With SevenNet-0 (machine-learned potential), we obtain for MoN (molybdenum mononitride) (space group P63/mmc) ((11-20) plane strained biaxially by +2.4%) an energy relative to the unstrained cell of 20.90 meV/atom and a mean in-plane stress, positive in tension of 13.87 GPa. Calculations on InAl2BN4 (space group P-42m) (uniaxial [001] strain of +3.6%, laterally clamped) with DFT-r2SCAN yield an energy relative to the unstrained cell of 12.48 meV/atom and a uniaxial stress, positive in tension of 11.18 GPa. With DFT-HSE06, we obtain for In3Ga2P2Sb3 (space group R3m) (+0.5% uniaxial strain along [0001]) an energy relative to the unstrained cell of 0.223 meV/atom and a uniaxial stress, positive in tension of 0.496 GPa. Calculations on SrAg2S2 (space group I41/amd) (+2% uniaxial strain along [110], other dimensions held) with DFT-PBEsol yield an energy relative to the unstrained cell of 1.477 meV/atom and a uniaxial stress, positive in tension of 1.014 GPa. With DFT-PBEsol, we obtain for Mg3VO4 (space group P2/c) (-3.6% (100) biaxial strain, out-of-plane dimension fixed) (remark: doubtful: two programs disagree under PBEsol) an energy relative to the unstrained cell of 32.64 meV/atom. With CHGNet 0.3.0 (machine-learned potential), we obtain for Ga4PSb3 (space group Cm) (-2.4% biaxial strain in the (001) plane) an energy relative to the unstrained cell of 3.983 meV/atom and a mean in-plane stress, positive in tension of -0.986 GPa. Calculations on Mg2Pb2SnS5 (space group R3m) (-2.4% uniaxial strain along [0001]) with r2SCAN+rVV10+SOC yield an energy relative to the unstrained cell of 3.187 meV/atom and a uniaxial stress, positive in tension of -1.857 GPa. Calculations on Cd2Hg2ZnSe5 (space group R3m) ((10-10) plane strained biaxially by +2.4%) with PET-OMat-S (machine-learned potential) yield an energy relative to the unstrained cell of 7.208 meV/atom and a mean in-plane stress, positive in tension of 1.631 GPa.